Computed values

[Boltzmann equation in r²SCAN+rVV10] NdNiBr [P-3m1, No. 164]: off-diagonal fraction κOD/κL at 300 K (BTE, r2SCAN) = 2.00 %, lattice thermal conductivity anisotropy κ_max/κ_min at 300 K (dispersion-corrected r2SCAN) = 6.11, smallest eigenvalue of the κL tensor at 300 K (r2SCAN-BTE) = 0.80 W/(m·K), mean relative phonon linewidth at 300 K (dispersion-corrected r2SCAN) = 1.6 %, lattice thermal conductivity (κxx + κyy + κzz)/3 at 300 K (r2SCAN, BTE) = 3.51 W/(m·K)
[DFT (r2SCAN)] ScInO3 [P63cm, No. 185]: κL along a at 300 K (BTE, r2SCAN) = 2.25 W/(m·K), b-axis lattice thermal conductivity at 300 K from the Boltzmann transport equation with r2SCAN = 2.25 W/(m·K), c-axis phonon thermal conductivity κph at T = 300 K (Boltzmann transport equation, r²SCAN meta-GGA) = 3.65 W/(m·K), phonon mean free path at 50% cumulative lattice thermal conductivity at 300 K (BTE, r2SCAN) = 21.5 nm, isotope-pure κph at T = 300 K, averaged over directions (BTE, r2SCAN) = 2.73 W/(m·K), four-phonon scattering fraction for heat-carrying modes at 300 K from the Boltzmann transport equation with r2SCAN = 9.7 %
[hybrid DFT (HSE06)] NiAsO3 [P1]: highest Γ-point phonon frequency without LO–TO splitting (HSE06) = 880 cm-1, maximum IR mode intensity calculated with HSE06 = 581 km/mol per formula unit, total IR intensity per unit volume (HSE06) = 50.96 km/mol per Å³, HSE06 intensity of the strongest IR band as a share of the total IR intensity = 19 %, wavenumber of the most intense infrared band calculated with HSE06 = 708 cm-1
[hybrid DFT (HSE06)] La3NS3 [Pnma, No. 62]: average volume per atom = 24.2 Å³ per atom
[phonons alone in r²SCAN, at 300 K] ScZr4N [C2/c, No. 15]: electronic mean free path ℓ at T = 300 K from r²SCAN, with any spin–orbit coupling correction included = 1.8 nm, phonon-limited electrical resistivity at 300 K (r2SCAN, including any spin-orbit correction) = 151.52 μΩ-cm
[r²SCAN+rVV10] MgZn2S3 [Imm2, No. 44], temperature: 300: c-axis phonon thermal conductivity κph at T = 300 K (Boltzmann transport equation, r²SCAN meta-GGA) = 17.37 W/(m·K)
[r²SCAN+rVV10] SrNi2Ge (0001) [P63/mmc, No. 194], NSP calculation: WF = 2.49 eV
[Boltzmann equation in r²SCAN+rVV10] indium(II) sulfide [P63/mmc, No. 194]: off-diagonal fraction κOD/κL at 300 K (BTE, r2SCAN) = 0.00 %, lattice thermal conductivity anisotropy κ_max/κ_min at 300 K (dispersion-corrected r2SCAN) = 7.1, smallest eigenvalue of the κL tensor at 300 K (r2SCAN-BTE) = 2.15 W/(m·K), mean relative phonon linewidth at 300 K (dispersion-corrected r2SCAN) = 0.7 %, lattice thermal conductivity (κxx + κyy + κzz)/3 at 300 K (r2SCAN, BTE) = 10.93 W/(m·K)
[HSE06+D3] KTlBr4 [Pnna, No. 52]: theoretical Eg^dir = 2.93 eV, D_calc = 4.53 g/cm^3, decomposition energy ΔEd (compound minus competing phases) = -38 meV/atom
[hybrid DFT (HSE06)] Sr3Ga4O9 [P-1, No. 2]: theoretical Eg^dir = 4.73 eV, theoretical band gap with SOC = 4.68 eV, D_calc = 4.67 g/cm^3, decomposition energy ΔEd (compound minus competing phases) = -15 meV/atom
[isotropic Eliashberg theory in r²SCAN] NiZnAl4 [P4/mcc, No. 124], spin-orbit: if heavy: r2SCAN-based isotropic Migdal–Eliashberg critical temperature corrected for spin-orbit interaction where applicable = 0.7 K
[DFT (r2SCAN)] CaNi4In6 [P-6m2]: elastic shear modulus = 38 GPa, elastic modulus = 101 GPa
[DFT (r2SCAN)] Y6PtS5 (10-1) [C2/m, No. 12]: specific surface energy = 0.81 J/m^2
[revTPSS] Heusler Fe2TiGa: maximum local magnetic moment = 0.59 μB, Js = 0.21 T, spin polarization ratio at the Fermi energy (absolute value) = 87 %, energy advantage of parallel spin alignment over the best alternative arrangement = 25 meV per magnetic atom
[DFT (r2SCAN)] In6ReO12 [R-3, No. 148]: theoretical Eg^dir = 0.49 eV
[HSE06 with independent particles, at long wavelengths] AlGeO3 [P-31m, No. 162]: Δn(ω→0) (IPA on HSE06 bands) = 0.035, static refractive index (HSE06, independent-particle approximation) = 1.76
[DFT (r2SCAN)] LaIrIn2 (170) [Pbcm, No. 57]: specific surface energy = 1.00 J/m^2
[r²SCAN, with a core hole] CaNb3O6 [Immm, No. 71]: average O 1s binding energy (core-hole method) = 531.00 eV, largest O 1s core-level shift between any two sites = 0.31 eV
[DFT (r2SCAN)] In4Sb2S9 [P-3c1, No. 165]: bulk modulus B = 76 GPa
[linear response in r²SCAN] Y2AgAl3 [R-3m], spin-orbit: if heavy: electron-phonon interaction constant λ = 0.35
[r²SCAN+rVV10] Ag3SnTe3 (01-12) [R-3, No. 148]: specific surface energy = 0.42 J/m^2
[DFT (LDA)] Cr2B3 [Cmcm], (170) surface, no spin: WF = 5.28 eV
[DFT (r2SCAN)] Sc2MgGe2 [P4/mbm], (100) surface: WF = 4.04 eV
[DFT (r2SCAN)] PdCrO2 [R-3m, No. 166]: mean absorption cross section per unit volume of a small sphere in water at wavelengths from 400 to 700 nm = 17.1 μm² per μm³